Crystal	Space group	Case	Theory	Result
K2NiF4-type C2S	-	(100) slab, 8.9 Å thin film	r²SCAN	E_vac − E_VBM 4.22 eV
V2CaO5	P21/m, No. 11	-	LC-ωPBE	computed HOMO-LUMO gap 9.343 eV; highest spin moment of any atom 0.761 μ_B